r2SCAN run on orthorhombic Ni4SiSm(201) surface (Cmmm, #65), NM calculation finished: surface energy σ = 2.0 J/m²
r2SCAN run on Hg3ScHf5N5 (P3m1) finished: total magnetic moment per atom = 0.0 Bohr magnetons per atom
r2SCAN run on Y6Nb3C8 (P-31m) finished: total magnetic moment per atom = 0.1 Bohr magnetons per atom
HSE06 run on tetragonal AgBiOTe (P4/nmm, #129) finished: calculated E_g = 0.6 eV
r2SCAN run on ScGaO3 (R-3) finished: calculated E_g = 4.9 eV
r2SCAN, from the Fermi surface run on monoclinic OsRh3W2 (P2/c, #13) finished: average plasma frequency = 4.41 eV
the study of a defect (r2SCAN, against HSE06's band edges, with one trapped carrier's self-interaction removed) run on rhombohedral BaCa7Cd2O10 (R-3m, #166), Na_Ca defect finished: formation energy of the defect with the Fermi level at mid-gap, under growth conditions that favour it = -0.22 eV
HSE06 run on cubic In26LiMoP26 (F-43m, #216) finished: calculated E_g = 0.4 eV
r2SCAN run on hexagonal GaN16Si8TiW3 (P-6m2, #187) finished: rigidity modulus = 53 GPa, Young's modulus of elasticity = 137 GPa
r2SCAN run on hexagonal Ir3Ni(20-21) surface (P63/mmc, #194) finished: work function Φ = 5.3 eV
r2SCAN+rVV10 run on tetragonal Bi3In4Te (P4mm, #99) finished: compression modulus = 32 GPa
r2SCAN run on orthorhombic Ge3LuSc2 (Cmcm, #63) finished: ΔH_f = -0.9 eV atom⁻¹
r2SCAN run on ZnW6O12 (R-3), (12-32) surface finished: surface energy σ = 2.2 J/m²
r2SCAN run on orthorhombic Ni2UZn3(011) surface (Imm2, #44) finished: surface energy σ = 1.5 J/m²
r2SCAN run on orthorhombic B4IrNb5 (Pmmn, #59) finished: volume per atom = 12 Å3/atom
RPBE run on Nb5Se4 (I4/m), (110) surface finished: adsorption energy of atomic hydrogen at the GGA-RPBE level = 0.26 eV, RPBE E_ad(OH) = -0.55 eV, energy of adsorption of H minus that of OH using the Hammer–Hansen–Nørskov revised PBE (RPBE) functional = 0.81 eV
r2SCAN run on orthorhombic Al2Ba7Bi (Cmc21, #36) finished: total magnetic moment per atom = 0.0 Bohr magnetons per atom
HSE06 run on monoclinic AgAl2GaS5 (P21, #4) finished: ΔH_f = -0.9 eV atom⁻¹
r2SCAN+U+rVV10 run on cubic O7SnV2 (Pa-3, #205) finished: total magnetic moment per atom = 0.0 Bohr magnetons per atom
r2SCAN run on rhombohedral Ge3La (R-3m, #166) finished: volume per atom = 22 Å3/atom
r2SCAN+rVV10 run on CdZnBe2Te4 (Pmn21) finished: ΔH_f = -0.5 eV atom⁻¹
HSE06 run on β-strontium cyanamide finished: calculated lowest direct bandgap = 5.42 eV
PBEsol run on trigonal Rh2Ru (P-3m1, #164) finished: volume per atom = 13 Å3/atom
r2SCAN+U run on Eu2Mo3O12 (Pba2) (remark: the magnetic order is undecided) finished: maximum magnetic moment on an individual atom = 5.93 μ_B, net magnetization = 0.47 T, energetic preference for ferromagnetism over the lowest-lying alternative ordering = 0.0 meV per magnetic atom
r2SCAN+rVV10 run on orthorhombic Be18Te18Zr19 (Amm2, #38), NM calculation finished: volumetric mass density = 5.86 g cm⁻³, cohesive energy (E_coh) = 4.86 eV atom⁻¹, DOS at E_F = 0.31 per eV per atom
r2SCAN run on calcite CaCO3 (R-3c) finished: volumetric mass density = 2.71 g cm⁻³, signed distance to the hull of all other phases (positive above) = -223 meV atom⁻¹, cohesive energy (E_coh) = 6.08 eV atom⁻¹ [experimental value: density = 2.71 g/cm³ (calcite, 298 K), cohesive energy = 2849.3 kJ/mol (298 K, enthalpy of atomisation at 298.15 K)]
r2SCAN run on CoPt3Al4 (Im-3m) finished: ΔH_f = -0.9 eV atom⁻¹
r2SCAN run on monoclinic As4NbO20Ta3 (P21, #4) finished: ΔH_f = -2.2 eV atom⁻¹
r2SCAN run on ZrTa2C2 (Immm) finished: volume per atom = 14 Å3/atom
r2SCANh run on Na3Dy4Cu24PdO32 (Cm) (remark: 4f levels left out) finished: E_g (r2SCANh) = 0.78 eV
HSE06 run on tetragonal S8SiTh3 (I-42m, #121) finished: calculated lowest direct bandgap = 3.02 eV, bandgap calculated with spin–orbit coupling (SOC) = 2.88 eV
r2SCAN+rVV10 run on Pb9Bi8Te9 (Amm2), no spin finished: volume per atom = 35 Å3/atom